Calculated properties

Ti2Co (I4/mmm), pressurized to 4 GPa by r²SCAN (remark: without LO-TO splitting) -> maximum zone-center phonon frequency (no LO-TO splitting) 354 cm^-1